1T-VTe2 (space group #164) by PBEsol+DMFT -> largest lasting moment of a d shell in the paramagnet 1.090 μB, largest instantaneous moment of a d shell 2.156 μB